Calculated properties

## Be₃CdS₃Se in #160
r2SCAN meta-GGA results
cell volume per atom: 17 Å^3/atom

## cubic strontium fluoride in #225, relaxed from the fluorite structure
DFT (PBEsol) results
mean κ_lat (T = 300 K): 8.030 W m-1 K-1
lattice thermal conductivity (κ_xx + κ_yy + κ_zz)/3 at 300 K with one isotope per element: 8.041 W m-1 K-1
experiment: thermal conductivity 8.3 W/(m K) (cubic, single crystal, 300 K)